Eu2SeS3 (Imm2) by DFT-PBEsol => mean nearest-neighbor distance d_NN(S) 2.569 angstrom